First-principles data

With revPBE, we obtain for the WC-type vanadium nitride (112̄0) surface (9.5 Å thick film) a density of states within about 0.2 eV of the Fermi level of 0.531 states/eV per atom. Calculations on Br incorporated on the S sublattice (BrS) (next to 3 Re) in MoRe₃S₄Te₄ (R3m) (1/8 substitution) with DFT (r2SCAN) yield a substitution energy of 1.68 eV. Calculations on Ti₂NbVO₈ (Immm) with DFT (PBE) yield a density of 4.661 g/cm³, a mean distance to the nearest neighbour of 1.979 Å, a lattice constant a of 5.964 Å, a lattice constant b of 6.595 Å, a lattice constant c of 6.659 Å and a mean distance from V to its 6 nearest neighbours of 1.998 Å. With Tersoff (force field), we obtain for the Si₂C₃ (001) surface (C2/m) (16.9 Å thick film) a surface energy of 2.32 J/m². With DFT (r2SCAN), we obtain for the Ga₂Al₃As₅ (112̄0) surface (Cm) (8.0 Å thick film) a surface energy of 0.80 J/m². With DFT (PBEsol), we obtain for N substituting for O (next to 2 Ge and 1 Si) in GeSiO4 (P-421m) (6.25% N) a net spin moment of the cell of 1 μB. Calculations on the Y₅Ru₂ (001) surface (C2/c) (7.1 Å thick film) with DFT (PBEsol) yield a surface energy of 1.37 J/m². With DFT (PBEsol), we obtain for the RbFe₂As₂ (101) surface (I4/mmm) (7.2 Å thick film) (remark: doubtful) a spin polarisation near the Fermi level of -52.40 %. With DFT (PBE), we obtain for Li2CuMo2O8 (P-1) a bulk modulus of 51 GPa. With DFT (r2SCAN), we obtain for Mn3Ir (P63/mmc) a density of states within about 0.2 eV of the Fermi level of 1.080 states/eV per atom. With DFT (PBEsol), we obtain for the neutral P vacancy (VP) (site 5 of 6) in In₃Ga₂AlP₆ (P3m1) (36-atom supercell) (remark: doubtful: the moment doesn't fit the electron count, so bands are partly filled on this k-mesh) a theoretical widest gap near the Fermi level of 0.381 eV and a theoretical gap between filled and empty levels of 0.000 eV. Calculations on WGeSi (I4mm) with DFT (PBE) (remark: doubtful: it includes the strain energy of another functional's geometry) yield a formation energy of -0.10 eV per atom.